1. Bi₃AgO₄Br₂ (Amm2, orthorhombic), Pb atom occupying a Bi lattice site (site 2 of 3), substituted fraction x = 1/9: DFT (r2SCAN) substitutional energy 1.1 eV
2. SnCu₃(100) slab (I4/mmm, tetragonal), 5.7 Å thick layer: DFT (PBEsol) (remark: doubtful) electronic DOS in a window of about ±0.2 eV centered on the Fermi energy 0.445 states/eV per atom
3. Cu₂AgPS₄ (Pmn2₁, orthorhombic), Sb atom occupying a P lattice site, substituted fraction x = 1/4: hybrid DFT (HSE06) calculated max. energy gap near E_F 1.895 eV, calculated E_gap (HOMO-LUMO) 1.895 eV
4. Ba6AgN (R-3), neutral Ba vacancy, 32-atom cell, from the pure elements: hybrid DFT (HSE06) (remark: doubtful: it includes the strain energy of another functional's geometry) defect formation enthalpy ΔH_f 0.2 eV
5. V₂ZrHfSe₈ (C2/m, monoclinic): r2SCAN+D3(BJ) mean interlayer spacing ⟨d⟩ 6.110 Å
6. In₈TeS₂Se₅, two-dimensional (2D) nanosheet: DFT (r2SCAN) (remark: doubtful) electron affinity (EA) 4.2 eV
7. GaTi₄C₂S (P6̄m2, hexagonal): DFT (r2SCAN) cell parameter a 3.136 Å, unit cell dimension c 12.26 Å
8. Re₂ZnO₈ (P3̄m1, trigonal), two-dimensional (2D) nanosheet, 1 layer thick: HSE03 calculated E_gap 5.3 eV
9. post-perovskite MgGeO3 (Cmcm), Nb substituting for Ge, 1 in 6: PBEsol+SOC total spin moment m_s of the cell 0.967 Bohr magnetons, largest on-site spin moment 0.611 Bohr magnetons, maximum magnitude of the site-projected orbital moment 0.056 Bohr magnetons
10. InIr₂Ti(110) slab (P4/mmm, tetragonal), 8.4 Å thick layer: DFT (r2SCAN) surface energy per unit area 1.9 J m-2
11. Ta3Mo2Fe (P4/mmm), (110) surface, 8.9 Å film: hybrid DFT (HSE06) (remark: doubtful: it includes the strain energy of another functional's geometry) surface energy per unit area 2.8 J m-2
12. VMo2CrN4 (P-6m2): MACE-MPA-0 (machine-learned potential) (remark: without LO-TO splitting) highest optical phonon frequency at Γ 562 cm⁻¹
13. MoSeTe (P6₃mc, hexagonal), neutral Te monovacancy, relative to the pure elements, supercell of 24 atoms: MACE-MPA-0 (machine-learned potential) (remark: doubtful: it includes the strain energy of another functional's geometry) defect formation enthalpy ΔH_f 1.9 eV
14. Al₃CuNi₂(110) slab (P4/mmm, tetragonal), 6.1 Å thick layer: hybrid DFT (HSE06) calculated E_gap 0.0 eV
15. NiIr₂O₆(001) slab (P4₂/mnm, tetragonal), 9.2 Å thick layer: DFT (PBEsol) electronic DOS in a window of about ±0.2 eV centered on the Fermi energy 0.692 states/eV per atom, spin polarization P close to the Fermi level 15.60 %, largest on-site spin moment 0.951 Bohr magnetons
16. SnPd₇P₂(110) slab (Fmmm, orthorhombic), 5.9 Å thick layer: DFT (r2SCAN) surface energy per unit area 1.2 J m-2